Computed values

Within r2SCAN meta-GGA, an interstitial Au atom (Au_i) in ordered Ga0.25Al0.75P [P-43m, #215] (atomically ordered alloy) is found to have a QTAIM charge of the Au atom with the defect in the +1 charge state of -0.55 e, a QTAIM charge of the Au atom with the defect in the 0 charge state of -0.35 e and a QTAIM charge of the Au atom with the defect in the -1 charge state of -0.35 e.